| compound | symmetry | system | functional | remark | result |
|---|---|---|---|---|---|
| ordered Ga$_{0.5}$Al$_{0.5}$Sb | P$\bar{4}$m2, no. 115 | carbon dopant on a gallium site (C$_{Ga}$), chemically ordered alloy | HSE06 hybrid DFT | this method missed its lab check on levels | PL band width W(300 K) for hole capture by the 0 state 0.19 eV |
| ordered Hf$_{0.5}$Zr$_{0.5}$O$_2$ | Cmmm, no. 65 | rhenium dopant on a zirconium site (Re$_{Zr}$) | HSE06 hybrid DFT | - | photoluminescence linewidth at 300 K for recombination of a conduction-band electron with the defect in charge state +1 0.75 eV |